Simulation summary

r²SCAN ΔSCF run on amorphous In-Ga oxide (In:Ga = 2:1), In atom (neighbours O at 2.09, 2.10, 2.16 and 2.16 Å; H at 1.91 Å; nearest metal In at 3.19 Å; 1.91 Å from the defect) at interstitial H (charge -1; as H on metal; nearest metals In at 1.9 Å, In at 1.9 Å, Ga at 2.5 Å, Ga at 2.6 Å and In at 3.2 Å) (remark: not checked against measurements; a learned potential made the glass; usually not the lowest form at this charge; includes a lasting rearrangement of the glass; without the cell's charged background, about 0.2 eV higher per unit of positive charge) finished: In 3d core-level binding energy shift relative to the In average in the defect-free film = 0.46 eV
r²SCAN ΔSCF on HSE06 geometries run on amorphous HfO2 on amorphous In2O3, In atom (bonded to 7 O at 2.20 to 2.40 Å; 4.6 Å into the amorphous In2O3 from the interface) in a stack (remark: atoms' shifts narrowly missed their lab check; one small model of the interface) finished: In 3d binding energy shift relative to the average inside the amorphous In2O3 = 0.01 eV
r²SCAN ΔSCF run on bixbyite In2O3, silicon–hydrogen defect pair (Si(In)–H(i)), charge +2, on the In site with 6 O at 2.13 to 2.23 Å, atom: In with 6 O at 2.08 to 2.57 Å, 3.8 Å from the defect (remark: such values missed their lab check, which had only other elements) finished: In 3d binding energy shift with respect to the corresponding site in the pristine bulk = 0.89 eV, In 3d core-level shift with respect to the site-averaged pristine bulk value = 0.90 eV, initial-state contribution to the In 3d core-level shift relative to the same site in the perfect crystal = 0.91 eV, final-state contribution to the In 3d core-level shift relative to the same site in the perfect crystal = -0.02 eV
LAK ΔSCF on r²SCAN geometries run on amorphous phase of In-Ga-Zn-O with 1:1:4 cation stoichiometry, metal atom (of those within 4 Å) whose 1s level changes most at an O vacancy (charge +2) (remark: not checked against measurements; a learned potential made the glass; without the cell's charged background, about 0.2 eV higher per unit of positive charge; some sites include a lasting rearrangement of the glass) finished: mean In 3d core-level binding-energy shift over 4 In sites (relative to the In mean in the defect-free film) = 0.37 eV, lowest shift in In 3d core-electron binding energy (ΔCEBE) among 4 indium sites, measured from the indium mean in the defect-free film = 0.23 eV, highest indium 3d binding-energy shift among the 4 sites occupied by indium, with that element's mean in the defect-free film taken as zero = 0.49 eV, mean Zn 2p core-level binding-energy shift over 11 Zn sites (relative to the Zn mean in the defect-free film) = 0.70 eV, lowest shift in Zn 2p core-electron binding energy (ΔCEBE) among 11 zinc sites, measured from the zinc mean in the defect-free film = -0.14 eV, highest zinc 2p binding-energy shift among the 11 sites occupied by zinc, with that element's mean in the defect-free film taken as zero = 1.15 eV
LAK ΔSCF on r²SCAN geometries run on amorphous phase of In-Ga-Zn-O with 3:1:2 cation stoichiometry, In atom (neighbours O at 2.07, 2.08 and 2.12 Å; H at 1.76 Å; nearest metal Ga at 3.28 Å; 1.76 Å from the defect) at an O vacancy holding two H (charge +2; as one H on metal and a hydroxyl; the missing O was bonded to 2 In and 1 Ga; nearest metals In at 2.1 Å, In at 2.4 Å, Ga at 2.4 Å, Ga at 3.2 Å and Zn at 3.5 Å) (remark: not checked against measurements; a learned potential made the glass; without the cell's charged background, about 0.2 eV higher per unit of positive charge) finished: In 3d core-level binding energy shift relative to the In average in the defect-free film = 0.43 eV
LAK ΔSCF on r²SCAN geometries run on amorphous InGaZnO4 (cooled at 270 K/ps), In atom (neighbours O at 2.07, 2.08, 2.09, 2.14 and 2.26 Å; nearest metal Zn at 2.95 Å), defect-free, quenched sample 2 (remark: not checked against measurements; a learned potential made the glass) finished: In 3d core-level binding energy shift relative to the In average in the defect-free film = -0.08 eV
HSE06 ΔSCF on r²SCAN geometries run on In-Zn-O in the amorphous phase (In:Zn at. ratio 5:1), In atom (neighbours O at 2.01, 2.14, 2.19 and 2.25 Å; H at 1.83 Å; nearest metal In at 3.22 Å; 1.83 Å from the defect) at an O vacancy holding one H (charge +1; as H on metal; the missing O was bonded to 3 In and 1 Zn; nearest metals In at 2.0 Å, Zn at 2.5 Å, In at 2.6 Å, In at 2.8 Å and In at 3.0 Å) (remark: not checked against measurements; a learned potential made the glass; without the cell's charged background, about 0.2 eV higher per unit of positive charge) finished: In 3d core-level binding energy shift relative to the In average in the defect-free film = 0.45 eV
LAK ΔSCF on r²SCAN geometries run on amorphous phase of In-Ga-Zn-O with 2:2:1 cation stoichiometry, In atom (with a share of the trapped electrons; neighbours O at 2.13, 2.22 and 2.32 Å; nearest metal In at 2.77 Å; 4.4 Å from the defect) at interstitial H (charge -1; as a hydroxyl; nearest metals In at 2.5 Å, In at 2.7 Å, Ga at 2.8 Å, In at 2.8 Å and In at 2.9 Å) (remark: not checked against measurements; a learned potential made the glass; metals trap two of the electrons, and in HSE06 such forms are almost never as stable as charge +1; without the cell's charged background, about 0.2 eV higher per unit of positive charge) finished: In 3d core-level binding energy shift relative to the In average in the defect-free film = -0.01 eV
HSE06 ΔSCF on r²SCAN geometries run on amorphous In-Ga oxide (In:Ga = 3:1), In atom (neighbours O at 2.07, 2.10, 2.14, 2.22 and 2.29 Å; nearest metal Ga at 3.03 Å), defect-free, quenched sample 2 (remark: not checked against measurements; a learned potential made the glass) finished: In 3d core-level binding energy shift relative to the In average in the defect-free film = -0.12 eV
HSE06 ΔSCF run on amorphous InGaZn4O7 with an amorphous Al2O3 overlayer, In atom (bonded to 4 O at 2.05 to 2.17 Å; 5.0 Å into the amorphous InGaZn4O7 from the interface) in a stack (remark: atoms' shifts narrowly missed their lab check; one small model of the interface) finished: In 3d binding energy shift relative to the average inside the amorphous InGaZn4O7 = 0.19 eV
LAK ΔSCF on r²SCAN geometries run on amorphous phase of In-Ga-Zn-O with 2:1:1 cation stoichiometry, In atom (neighbours O at 2.12, 2.18, 2.21 and 2.31 Å; H at 1.74 Å; nearest metal Ga at 3.02 Å; 1.74 Å from the defect) at an O vacancy holding one H (charge -1; as H on metal; the missing O was bonded to 2 In and 1 Ga; nearest metals Ga at 1.5 Å, In at 1.7 Å, In at 2.3 Å, Ga at 3.8 Å and In at 3.9 Å) (remark: not checked against measurements; a learned potential made the glass; metals trap two of the electrons, and in HSE06 such forms are almost never as stable as charge +1; without the cell's charged background, about 0.2 eV higher per unit of positive charge) finished: In 3d core-level binding energy shift relative to the In average in the defect-free film = 0.08 eV
r²SCAN ΔSCF run on In-Zn-O in the amorphous phase (In:Zn at. ratio 1:1), nearest metal to an H on metal at an O vacancy holding two H (charge 0) (remark: not checked against measurements; a learned potential made the glass; most sites include a lasting rearrangement of the glass) finished: mean In 3d core-level binding-energy shift over 5 In sites (relative to the In mean in the defect-free film) = 0.04 eV, lowest shift in In 3d core-electron binding energy (ΔCEBE) among 5 indium sites, measured from the indium mean in the defect-free film = -0.09 eV, highest indium 3d binding-energy shift among the 5 sites occupied by indium, with that element's mean in the defect-free film taken as zero = 0.18 eV, 1σ of the In 3d CLS (N = 5 sites with In as that atom) = 0.11 eV
LAK ΔSCF on r²SCAN geometries run on amorphous In-Ga-Zn oxide (In:Ga:Zn = 4:2:3), In atom (neighbours O at 2.10, 2.21, 2.25 and 2.32 Å; H at 1.75 Å; nearest metal Ga at 3.06 Å; 1.75 Å from the defect) at interstitial H (charge -1; as H on metal; nearest metals In at 1.7 Å, In at 2.1 Å, Zn at 2.9 Å, Ga at 3.0 Å and In at 3.1 Å) (remark: not checked against measurements; a learned potential made the glass; usually not the lowest form at this charge; without the cell's charged background, about 0.2 eV higher per unit of positive charge) finished: In 3d core-level binding energy shift relative to the In average in the defect-free film = -0.05 eV
LAK ΔSCF on r²SCAN geometries run on amorphous phase of In-Ga-Zn-O with 3:1:1 cation stoichiometry, nearest metal to an H on metal at an O vacancy holding one H (charge +1) (remark: not checked against measurements; a learned potential made the glass; without the cell's charged background, about 0.2 eV higher per unit of positive charge; some sites include a lasting rearrangement of the glass) finished: mean In 3d core-level binding-energy shift over 5 In sites (relative to the In mean in the defect-free film) = 0.10 eV, lowest shift in In 3d core-electron binding energy (ΔCEBE) among 5 indium sites, measured from the indium mean in the defect-free film = -0.21 eV, highest indium 3d binding-energy shift among the 5 sites occupied by indium, with that element's mean in the defect-free film taken as zero = 0.27 eV
r²SCAN ΔSCF run on amorphous phase of In-Ga-Zn-O with 4:1:1 cation stoichiometry, In atom (with a share of the trapped electrons; neighbours O at 2.13, 2.18 and 2.21 Å; nearest metal In at 2.74 Å; 2.69 Å from the defect) at interstitial H (charge -1; as a hydroxyl; nearest metals Ga at 2.5 Å, In at 2.6 Å, In at 2.7 Å, Ga at 2.8 Å and In at 3.1 Å) (remark: not checked against measurements; a learned potential made the glass; metals trap two of the electrons, and in HSE06 such forms are almost never as stable as charge +1; includes a lasting rearrangement of the glass; without the cell's charged background, about 0.2 eV higher per unit of positive charge) finished: In 3d core-level binding energy shift relative to the In average in the defect-free film = -0.08 eV
LAK ΔSCF on r²SCAN geometries run on amorphous phase of In-Ga-Zn-O with 3:2:1 cation stoichiometry, In atom (neighbours O at 2.07, 2.10, 2.11, 2.13 and 2.34 Å; nearest metal Zn at 2.94 Å; 2.56 Å from the defect) at interstitial H (charge +1; as a hydroxyl; nearest metals In at 2.6 Å, Ga at 2.6 Å, In at 2.8 Å, In at 3.1 Å and In at 3.1 Å) (remark: not checked against measurements; a learned potential made the glass; includes a lasting rearrangement of the glass; without the cell's charged background, about 0.2 eV higher per unit of positive charge) finished: In 3d core-level binding energy shift relative to the In average in the defect-free film = 0.05 eV
LAK ΔSCF on r²SCAN geometries run on amorphous phase of In-Ga-Zn-O with 1:2:1 cation stoichiometry, In atom (with a share of the trapped electrons; neighbours O at 2.14, 2.21, 2.33 and 2.42 Å; nearest metal Zn at 2.57 Å; 2.78 Å from the defect) at interstitial H (charge -1; as a hydroxyl; nearest metals Ga at 2.5 Å, Ga at 2.6 Å, Zn at 2.6 Å, In at 2.8 Å and Ga at 2.8 Å) (remark: not checked against measurements; a learned potential made the glass; it may ionize in a larger cell; metals trap two of the electrons, and in HSE06 such forms are almost never as stable as charge +1; without the cell's charged background, about 0.2 eV higher per unit of positive charge) finished: In 3d core-level binding energy shift relative to the In average in the defect-free film = -0.84 eV
r²SCAN ΔSCF run on amorphous phase of In-Ga-Zn-O with 2:1:2 cation stoichiometry, In atom (neighbours O at 2.05, 2.11, 2.16 and 2.19 Å; H at 1.87 Å; nearest metal Zn at 3.07 Å; 1.87 Å from the defect) at an O vacancy holding two H (charge 0; as two H on metals; the missing O was bonded to 3 In and 1 Ga; nearest metals Ga at 1.9 Å, In at 2.3 Å, In at 2.6 Å, In at 2.6 Å and Ga at 3.3 Å) (remark: not checked against measurements; a learned potential made the glass) finished: In 3d core-level binding energy shift relative to the In average in the defect-free film = -0.13 eV
r²SCAN ΔSCF run on amorphous phase of In-Ga-Zn-O with 5:1:3 cation stoichiometry, In atom (with a share of the trapped electrons; neighbours O at 2.08, 2.10 and 2.20 Å; nearest metal Zn at 2.64 Å; 3.13 Å from the defect) at interstitial H (charge -1; as a hydroxyl; nearest metals Ga at 2.4 Å, Ga at 2.5 Å, In at 2.6 Å, Zn at 3.0 Å and In at 3.1 Å) (remark: not checked against measurements; a learned potential made the glass; it may ionize in a larger cell; metals trap two of the electrons, and in HSE06 such forms are almost never as stable as charge +1; includes a lasting rearrangement of the glass; without the cell's charged background, about 0.2 eV higher per unit of positive charge) finished: In 3d core-level binding energy shift relative to the In average in the defect-free film = -0.68 eV
r²SCAN ΔSCF run on amorphous phase of In-Ga-Zn-O with 1:1:2 cation stoichiometry, In atom (neighbours O at 2.05, 2.09, 2.11, 2.14 and 2.20 Å; nearest metal Zn at 2.95 Å), defect-free quenched configuration #5 (remark: not checked against measurements; a learned potential made the glass) finished: In 3d core-level binding energy shift relative to the In average in the defect-free film = -0.02 eV
PBEsol ΔSCF on HSE06 geometries run on amorphous InGaZnO4 with an amorphous SiO2 overlayer, In atom (bonded to 4 O at 1.95 to 2.20 Å; 3.1 Å from the defect's centre; 0.7 Å into the amorphous SiO2 from the interface) at an O vacancy with added H (charge +3; 1.2 Å into the amorphous InGaZnO4 from the interface) in a stack (remark: atoms' shifts narrowly missed their lab check; one small model of the interface; includes a wider rearrangement of the stack; atoms move off their sites; the passivant doesn't stay bonded at the defect; a final state kept from drawing electrons into an empty level; includes this model's interface dipole) finished: In 3d CLS vs. mean BE inside defect-free a-InGaZnO4 = 1.70 eV, initial-state (IS) core-level shift ΔE_IS of In 3d, with the mean binding energy inside the defect-free amorphous InGaZnO4 taken as zero = 1.49 eV, core-hole relaxation contribution to the In 3d chemical shift vs. the defect-free a-InGaZnO4 interior average = 0.21 eV
HSE06 ΔSCF on r²SCAN geometries run on amorphous phase of In-Ga-Zn-O with 5:1:6 cation stoichiometry, In atom (neighbours O at 2.12, 2.15, 2.17, 2.17, 2.32 and 2.32 Å; nearest metal In at 2.95 Å), defect-free quenched configuration #3 (remark: not checked against measurements; a learned potential made the glass) finished: In 3d core-level binding energy shift relative to the In average in the defect-free film = 0.02 eV
HSE06 ΔSCF run on Al2O3 on cation-terminated In0.5Ga0.5As(001), In atom (bonded to 3 As at 2.68 to 2.75 Å and 1 In at 3.07 Å; 2.1 Å from the defect's centre; 6.8 Å into the In0.5Ga0.5As from the interface) at an As vacancy (charge +1; 7.9 Å into the In0.5Ga0.5As from the interface) in a stack (remark: atoms' shifts narrowly missed their lab check; one small model of the interface; the alloy is an ordered stand-in) finished: In 3d XPS peak shift towards higher binding energy from the mean peak position inside defect-free In0.5Ga0.5As = 0.21 eV
r²SCAN ΔSCF run on amorphous phase of In-Ga-Zn-O with 2:1:3 cation stoichiometry, In atom (neighbours O at 2.09, 2.10, 2.12, 2.19, 2.30 and 2.30 Å; nearest metal Zn at 3.03 Å; 2.33 Å from the defect) at interstitial H (charge +1; as a hydroxyl; nearest metals In at 2.3 Å, Zn at 2.5 Å, In at 2.6 Å, Zn at 3.0 Å and In at 3.1 Å) (remark: not checked against measurements; a learned potential made the glass; without the cell's charged background, about 0.2 eV higher per unit of positive charge) finished: In 3d core-level binding energy shift relative to the In average in the defect-free film = -0.49 eV
HSE06 ΔSCF run on Al2O3 on the In-terminated InP(001) surface, In atom (bonded to 1 H at 1.74 Å, 1 O at 2.14 Å and 2 P at 2.56 to 2.63 Å; 0.5 Å into the InP from the interface) in a stack (remark: atoms' shifts narrowly missed their lab check; one small model of the interface) finished: E_B − ⟨E_B⟩ for In 3d (average taken inside the InP) = -0.31 eV
HSE06 ΔSCF on r²SCAN geometries run on amorphous phase of In-Ga-Zn-O with 2:3:1 cation stoichiometry, In atom (neighbours O at 2.10, 2.12, 2.22, 2.25 and 2.64 Å; H at 1.79 Å; nearest metal Ga at 3.25 Å; 1.79 Å from the defect) at interstitial H (charge -1; as H on metal; nearest metals In at 1.8 Å, Ga at 1.8 Å, Zn at 2.8 Å, Ga at 3.0 Å and In at 3.1 Å) (remark: not checked against measurements; a learned potential made the glass; usually not the lowest form at this charge; without the cell's charged background, about 0.2 eV higher per unit of positive charge) finished: In 3d core-level binding energy shift relative to the In average in the defect-free film = -0.08 eV
r²SCAN ΔSCF run on amorphous In-Ga oxide (In:Ga = 1:5), In atom (with a share of the trapped electrons; neighbours O at 2.18, 2.18, 2.23 and 2.42 Å; nearest metal Ga at 2.64 Å; 1.52 Å from the defect) at an O vacancy (charge 0; the missing O was bonded to 1 In and 2 Ga; nearest metals In at 1.5 Å, Ga at 1.8 Å, Ga at 2.5 Å, Ga at 3.4 Å and Ga at 3.7 Å) (remark: not checked against measurements; a learned potential made the glass) finished: In 3d core-level binding energy shift relative to the In average in the defect-free film = -0.05 eV